DFT results

At the vdW-DF3-opt2 level, BaSnZnSb2 (space group Cmc21) shows a ΔE_f of -0.5 eV/atom.